Task: estimate the r²SCAN result for the Σ5 (001) twist grain boundary in diamond-cubic Ge.
Answer: distance from the center of the largest interstitial hole to the nearest nucleus 3.23 Å

Q: What does r²SCAN give for the (031) twin boundary in m-HfO₂?
A: The distance from the center of the largest interstitial hole to the nearest nucleus is 2.21 Å.

Task: estimate the r²SCAN result for the asymmetric 35.4° grain boundary (1 -4 1)/(-11 -4 5) (Σ27) in CsCl-type IrAl.
Answer: maximum interstitial hole radius, hole centre to nearest atom centre 2.13 Å

Q: What does r²SCAN give for the (101) twin boundary in m-ZrO₂ (remark: a lower structure may exist)?
A: The distance from the center of the largest interstitial hole to the nearest nucleus is 2.11 Å.

Q: What does r²SCAN give for the (021) twin boundary in MnP-type NiSi?
A: The distance from the center of the largest interstitial hole to the nearest nucleus is 2.06 Å.

Task: estimate the r²SCAN result for the (404̄3) twin grain boundary in WC-structured WC.
Answer: distance from the center of the largest interstitial hole to the nearest nucleus 2.09 Å

Task: estimate the r²SCAN result for the Σ13 (001) twist grain boundary in fcc Rh.
Answer: distance from the center of the largest interstitial hole to the nearest nucleus 2.09 Å

Q: What does r²SCAN give for the Σ39 (752)[-111] symmetric tilt grain boundary in fcc Cu?
A: The distance from the center of the largest interstitial hole to the nearest nucleus is 2.02 Å.

Task: estimate the r²SCAN result for the C11b MoSi₂ (413) twin boundary.
Answer: distance from the center of the largest interstitial hole to the nearest nucleus 2.11 Å

Task: estimate the r²SCAN result for the Σ7 (321)[-111] symmetric tilt grain boundary in fcc Au.
Answer: distance from the center of the largest interstitial hole to the nearest nucleus 2.30 Å

Task: estimate the r²SCAN result for the Σ5 (001) twist grain boundary in rock-salt TaC.
Answer: distance from the center of the largest interstitial hole to the nearest nucleus 2.13 Å

Task: estimate the r²SCAN result for the (201)[010] symmetric tilt grain boundary in C11b WSi2 (remark: a lower structure may exist).
Answer: distance from the center of the largest interstitial hole to the nearest nucleus 2.26 Å

Q: What does r²SCAN give for the Σ35 (513)[11-2] symmetric tilt grain boundary in rock-salt TiC?
A: The distance from the center of the largest interstitial hole to the nearest nucleus is 1.97 Å.

Task: estimate the r²SCAN result for the Σ39 (111) twist grain boundary in fcc Al.
Answer: distance from the center of the largest interstitial hole to the nearest nucleus 2.02 Å

Q: What does r²SCAN give for the (1̄1 7 4 1)/(3̄ 4 1̄ 6̄) asymmetric grain boundary (55°) in hcp Ru?
A: The maximum interstitial hole radius, hole centre to nearest atom centre is 2.15 Å.

Task: estimate the r²SCAN result for the asymmetric 92° grain boundary (1 1 1)/(-1 5 -4) in C49 ZrSi2 (remark: a lower structure may exist).
Answer: maximum interstitial hole radius, hole centre to nearest atom centre 2.45 Å

Q: What does r²SCAN give for the Σ13 (320)[001] symmetric tilt grain boundary in diamond-cubic C?
A: The distance from the center of the largest interstitial hole to the nearest nucleus is 1.69 Å.

Q: What does r²SCAN give for the Σ13 (431)[-111] symmetric tilt grain boundary in fluorite NiSi2?
A: The distance from the center of the largest interstitial hole to the nearest nucleus is 2.35 Å.

Q: What does r²SCAN give for the Σ37 (743)[-111] symmetric tilt grain boundary in CsCl-type RuAl (remark: may depend on the cell's size)?
A: The distance from the center of the largest interstitial hole to the nearest nucleus is 1.92 Å.

Q: What does r²SCAN give for the Σ41 (443)[1-10] symmetric tilt grain boundary in bcc Ta (remark: may depend on the cell's size)?
A: The distance from the center of the largest interstitial hole to the nearest nucleus is 2.15 Å.

Q: What does r²SCAN give for the asymmetric 35.4° grain boundary (1 -4 1)/(-11 -4 5) (Σ27) in CsCl-type OsAl?
A: The maximum interstitial hole radius, hole centre to nearest atom centre is 2.33 Å.

Q: What does r²SCAN give for the Σ25 (534)[11-2] symmetric tilt grain boundary in CsCl-type NiAl?
A: The distance from the center of the largest interstitial hole to the nearest nucleus is 1.94 Å.

Q: What does r²SCAN give for the Σ99(557)[11̄0] symmetric tilt GB in fcc Ir (remark: a lower structure may exist)?
A: The distance from the center of the largest interstitial hole to the nearest nucleus is 2.13 Å.

Task: estimate the r²SCAN result for the (21-31) twin boundary in WC-type MoP.
Answer: distance from the center of the largest interstitial hole to the nearest nucleus 2.27 Å

Task: estimate the r²SCAN result for the antiphase boundary on (1 1 0) with displacement vector 1/2[1 -1 0] in L12 Al3Li.
Answer: maximum interstitial hole radius, hole centre to nearest atom centre 2.00 Å

Task: estimate the r²SCAN result for the asymmetric 27.8° grain boundary (2 -8 7)/(-10 4 1) (Σ13) in bcc W.
Answer: maximum interstitial hole radius, hole centre to nearest atom centre 2.14 Å

Q: What does r²SCAN give for the Σ3 (771)_1/(113)_2 ATGB (rotation axis [11̄0]) in diamond-cubic Si?
A: The distance from the center of the largest interstitial hole to the nearest nucleus is 2.94 Å.

Task: estimate the r²SCAN result for the Σ13 (320)[001] symmetric tilt grain boundary in rock-salt ZrN.
Answer: distance from the center of the largest interstitial hole to the nearest nucleus 2.28 Å

Q: What does r²SCAN give for the Σ99 (7 7 10)[1-10] symmetric tilt grain boundary in bcc Mo?
A: The distance from the center of the largest interstitial hole to the nearest nucleus is 2.10 Å.

Task: estimate the r²SCAN result for [11̄00]-tilt (112̄7) symmetric grain boundary in hexagonal close-packed titanium (remark: r2SCAN puts another bulk phase lower; a lower structure may exist; may depend on the cell's size; the boundary is a wide layer).
Answer: distance from the center of the largest interstitial hole to the nearest nucleus 2.11 Å

Task: estimate the r²SCAN result for the β-Sn (211) twin boundary (remark: r2SCAN puts another bulk phase lower; a lower structure may exist; may depend on the cell's size).
Answer: distance from the center of the largest interstitial hole to the nearest nucleus 2.42 Å

Q: What does r²SCAN give for [12̄10]-tilt (303̄4) symmetric grain boundary in hexagonal close-packed osmium?
A: The distance from the center of the largest interstitial hole to the nearest nucleus is 2.27 Å.